orthorhombic C2 Co1 Lu1 (No. 38) by r2SCAN+rVV10 => net spin moment 0.0 μB/atom
tetragonal Al1 Co1 Mn1 (No. 107) by DFT-r2SCAN => net spin moment 1.7 μB/atom
monoclinic Hf1 N5 Y4 (No. 12) by DFT-r2SCAN => net spin moment 0.0 μB/atom
tetragonal As2 Eu1 Ir2 (No. 129) by DFT-r2SCAN => net spin moment 0.0 μB/atom
trigonal C3 Sc1 Ta2 (No. 164) by DFT-r2SCAN => net spin moment 0.0 μB/atom
monoclinic Ga1 Sc4 Te3 (No. 13) by r2SCAN+rVV10 => net spin moment 0.0 μB/atom
orthorhombic LaInO3 (No. 62) by DFT-r2SCAN => net spin moment 0.0 μB/atom
cubic In1 Mo1 Zr2 (No. 225) by DFT-r2SCAN => net spin moment 0.0 μB/atom